First-principles data

Formula  System  Theory  Remark  IP − IP_bare (each from the bulk valence band edge and averaged over both faces) [eV]
free-standing (110) slab of tetragonal (P42/nmc) Hf₀.₅Zr₀.₅O₂ with 6 cation layers  indexed using lattice parameters 3.6, 3.6 and 5.2 Å, alternating planes of hafnium and zirconium, uptake of 2 HF per 26 Å² cell on each face  HSE06 on r2SCAN+rVV10 geometries  not checked against measurements; the bare film is only metastable; it may have no barrier to the lower form; sensitive to the arrangement of H; only metastable  -0.60
a free-standing (11-20) film of 8 cation layers cut from hexagonal (P-3m1) La2O3  indexed on a 3.9 × 3.9 × 6.1 Å cell, with 2 H2O taken up on each face per 41 Å² cell  one-shot HSE06 on r2SCAN+rVV10 orbitals and geometries  not checked against measurements; sensitive to the arrangement of H  0.52
isolated slab with 5 metal-atom layers built from bulk ferroelectric Pca21 HfO₂ in the (111) orientation  polar along c, 1 × (2 N in place of 3 O) on each face of the 45 Å² cell  one-shot HSE06 on r2SCAN+rVV10 orbitals and geometries  not checked against measurements  -0.79
a free-standing (111) film of 4 cation layers cut from brookite (Pbca) TiO2  indexed on a 9.2 × 5.4 × 5.1 Å cell, with 4 HF taken up on each face per 74 Å² cell  one-shot HSE06 on r2SCAN+rVV10 orbitals and geometries  not checked against measurements; sensitive to the arrangement of H  0.53
isolated slab of 6 cation layers cleaved from bulk rutile SnO₂ (P42/mnm) along the (100) plane  2×1 supercell, 3 HF adsorbed on each surface per 30 Å² cell  one-shot HSE06 on r2SCAN+rVV10 orbitals and geometries  not checked against measurements; some molecules are loosely bound and turn easily; sensitive to the arrangement of H  0.42
a free-standing (011) film of 8 cation layers cut from polar orthorhombic (Pca21) ZrO2  polar axis c, with 2 × (F⁻ added on the positive face and O replaced by F on the negative face) per 38 Å² cell  HSE06 on r2SCAN+rVV10 geometries  not checked against measurements; the bare film is only metastable; it may have no barrier to the lower form; only metastable  -0.11